Simulation summary

## bulk anatase (I41/amd) TiO2
PBEsol on r2SCAN+rVV10 geometries results
remark: not checked against measurements; these methods wrongly put other TiO2 phases below rutile
E − E_bulk(rutile, P42/mnm): -63.4 meV per cation

## first transition state in the aqueous cleavage of the Ge-O bond of Ge(OH)3-OSiH3 (a cluster model of SiGe's oxide) by two HF, 3 further explicit waters, etchant at 1 mol/L, its parts already together, associative path; at this point: Ge-F forms and H transfer
ωB97M-V/SMD//B3LYP-D4 results
Wiberg bond index of the Ge–O bond to the leaving group: 0.68
IAO partial charge of the central Ge: 1.76 e
leaving-oxygen IAO charge: -0.97 e
WBI of the forming Ge–F bond: 0.15

## Mo(PF3)4* → Mo(PF3)3* + PF3* on Si-terminated tetragonal MoSi2(112)
harmonic transition-state theory on RPBE//rev-vdW-DF2 results
remark: the surface itself rearranges
log₁₀ of the forward rate constant k_f (s⁻¹) at 200 °C: 11.2
log₁₀ of the forward rate constant k_f (s⁻¹) at 300 °C: 11.6
log₁₀ of the forward rate constant k_f (s⁻¹) at 400 °C: 11.9

## amorphous In-Ga-Zn oxide (In:Ga:Zn = 5:1:6), O atom (bonded to 1 In and 3 Zn at 1.90 to 2.25 Å), defect-free, quenched sample 2
LAK on r2SCAN geometries results
remark: such values missed their lab check; a learned potential made the glass
NQCC C_Q for ¹⁷O: -1.30 MHz

## AlCl3 adsorbed on α-cristobalite SiO2(101) with 4.9 Cl per nm², coverage 0.61 per nm², intact
RPBE-D3//r2SCAN+rVV10 results
remark: not checked against measurements; counts from the monomer, though the vapour can be largely dimers
adsorption energy (negative if bound): -0.44 eV

## dissociative electron attachment to gas-phase Ba(OH) giving OH⁻ and Ba
PBE0-D3(BJ)//ωB97X-D3(BJ) results
remark: not checked against measurements
thermochemical onset at 0 K: 2.96 eV

## the reaction ScHBr2* → ScBr2* + H* on Al/Sc-terminated Al3Sc(111)
rev-vdW-DF2 results
remark: this method missed its lab check
transition-state energy relative to the adsorbed reactant: 0.19 eV

## individual Cu atom on a free-standing 1H-MoS2 membrane with a single-atom Mo vacancy
r2SCAN+rVV10 results
remark: this method missed its lab check; the saddle is unconfirmed
saddle-point energy for permeation relative to the free atom: -5.48 eV
E_f of the penetration transition state (μ_Cu = bulk Cu): -1.34 eV
energy of the penetration transition state referenced to the adatom on the pristine sheet: -3.70 eV

## In-Ga-O in the amorphous phase (In:Ga at. ratio 1:1), 36 In atoms, non-defective cell, melt-quench realization 1
DFT-r2SCAN results
remark: not checked against measurements; a learned potential made the glass
SD over atoms of the In 1s chemical shift (initial state): 0.25 eV
initial-state min(E_B) − ⟨E_B⟩ for In 1s: -0.60 eV
largest upward shift of the In 1s core-level binding energy from its site-averaged value (initial-state model): 0.50 eV

## gas-phase reaction ZnCl2(thf) → ZnCl2 + THF, thf: tetrahydrofuran
a collision-limit estimate on r2SCAN-D4//PBE0-D3(BJ) results
remark: not checked against measurements
log₁₀ of the upper-bound high-pressure-limit rate coefficient in s⁻¹ at 200 °C: 9.0
log₁₀ of the upper-bound high-pressure-limit rate coefficient in s⁻¹ at 300 °C: 10.4
log₁₀ of the upper-bound high-pressure-limit rate coefficient in s⁻¹ at 400 °C: 11.5

## amorphous HfO2 with 6.7 OH per nm², reaction [C6H6N]* + MoO2Cl2 → Cl* + [C6H6N]MoO2Cl at a full inhibitor layer of aniline (bound by aniline + OH* → C6H6N* + H2O; 4.2 per nm²), 1.19 nm² cell
r2SCAN+rVV10 results
remark: an unconfirmed saddle; one patch of a glass that a learned potential made
reacting Mo···N separation at the transition state: 2.18 Å
reacting Cl···Hf separation at the transition state: 3.34 Å
reacting Mo···Cl separation at the transition state: 2.39 Å
reacting N···Hf separation at the transition state: 2.46 Å

## InGaZnO4 (IGZO) in P2/m, vacancy–hafnium complex (VIn–HfIn), Ga and Zn ordered in rows, charge -1, spin 1/2, on the In site with 6 O at a mean 2.19 Å and the In site with 6 O at a mean 2.19 Å, about C1 symmetry, nucleus: In with 6 O at 2.09 to 2.27 Å, 2.23 Å from the atom with the most spin
r2SCAN on HSE06 geometries results
remark: the isotropic part lacks core polarization
isotropic hyperfine coupling constant a_iso for ¹¹⁵In: -78.1 MHz
axial hyperfine parameter b for indium-115 (with A∥ = a + 2b): -2.40 MHz